Simulation summary

harmonic transition-state theory on RPBE//rev-vdW-DF2 run on the reaction SiHCl3* → SiCl3* + H* on Ni-terminated δ-Ni2Si(100) (axes b < a < c) precovered with 2.9 PF3 per nm², 1.05 nm² cell (remark: the layer rearranges into a higher form than its reference, and a lower one may exist; an adsorbed state may be short-lived; it may split as it lands; the reactant is unbound in this method, so this means little) finished: log10 of the forward rate constant in s⁻¹ at 200 °C = 12.9, log10 of the forward rate constant in s⁻¹ at 300 °C = 13.0, log10 of the forward rate constant in s⁻¹ at 400 °C = 13.0
harmonic transition-state theory on rev-vdW-DF2 run on reaction IrCp(CO)2* + O* → IrCp(CO)* + CO2* on Ir(100) (remark: this method missed its lab check on barriers; an adsorbate's ring lies on the surface, and has nearly left its metal; the saddle is only one stage's, and another may be higher; DFT didn't follow the whole path) finished: log10 of the site-normalized forward rate constant in s⁻¹ at unit coverages, 200 °C = -7.1, log10 of the site-normalized forward rate constant in s⁻¹ at unit coverages, 300 °C = -3.6, log10 of the site-normalized forward rate constant in s⁻¹ at unit coverages, 400 °C = -1.1, log10 of the backward rate constant in site⁻¹ s⁻¹ at 300 °C and unit coverages = 1.3